According to DFT (PBEsol), TaV3O8 in Amm2 has a DOS near EF (about ±0.4 eV) of 0.404 states/eV per atom, a spin polarization P close to the Fermi level of 79.53 % and a largest local magnetic moment (spin contribution) of 1.616 μ_B.
At the PBE+D3(BJ) level, W3VS2Se6 in P3m1 shows a DOS near EF (about ±0.4 eV) of 0.144 states/eV per atom, a spin polarization P close to the Fermi level of -16.71 % and a largest local magnetic moment (spin contribution) of 0.797 μ_B.
At the DFT (PBE) level, Zr3Mo2VN6 in P3m1 shows a DOS near EF (about ±0.4 eV) of 0.464 states/eV per atom, a spin polarization P close to the Fermi level of 1.13 % and a largest local magnetic moment (spin contribution) of 0.373 μ_B.
According to DFT (LDA), MnFePtNi in Pmm2 (biaxial ε∥ = -1%, (001) plane) has a DOS near EF (about ±0.4 eV) of 1.078 states/eV per atom and a largest local magnetic moment (spin contribution) of 3.292 μ_B.